Calculated properties

## SrIrRh2Ga4 in R-3m
HSE06 results
calculated band gap Eg: 0.00 eV

## Ta5Sn, (010) film, about 14 Å thick ({110} on the underlying cubic axes), with Nb for the outermost Ta
PBEsol results
calculated band gap Eg: 0.00 eV

## SrY3In2(110) slab in Pmc21, film thickness 9.3 Å
HSE06 results
calculated band gap Eg: 0.00 eV

## Y4TaN5(110) slab in I4, film thickness 21.1 Å
r²SCAN+D3(BJ) results
calculated band gap Eg: 0.00 eV

## Ir6CoGa5(001) slab in Immm, film thickness 6.4 Å
HSE06 results
calculated band gap Eg: 0.00 eV

## In2Al3GaSe6 in Cm
HSE06+D3 results
calculated band gap Eg: 2.04 eV

## Cu2O in Pn-3m
vdW-DF results
calculated band gap Eg: 0.63 eV
experiment: band gap 2.2 eV (0 K)

## YRh2Sn(10-10) slab in P63/mmc, film thickness 11.5 Å
AM05 results
calculated band gap Eg: 0.00 eV

## Ru2CoAl3 in P4/nmm, (100) surface, 4.1 Å film
PBEsol+SOC results
calculated band gap Eg: 0.00 eV

## Sn2GeSi4C3 in Cm
HSE06 results
calculated band gap Eg: 0.00 eV

## ordered GaP0.5As0.5, thin (110)-oriented layer, approx. thickness 10 Å, Sb instead of the outermost As
r2SCAN results
calculated band gap Eg: 0.84 eV

## Zn4Sn2SiGeN8 in Pm
HSE06 results
calculated band gap Eg: 2.28 eV

## Zr3N2(11-20) slab in R3m, film thickness 8.0 Å
HSE06 results
calculated band gap Eg: 0.00 eV

## CoPdNi2(110) slab in P4/mmm, film thickness 3.6 Å
HSE12s results
calculated band gap Eg: 0.00 eV

## LaY2Cu in P4/mmm
vdW-DF-C09 results
calculated band gap Eg: 0.00 eV

## Rb2TlP in Amm2
M06 results
calculated band gap Eg: 1.21 eV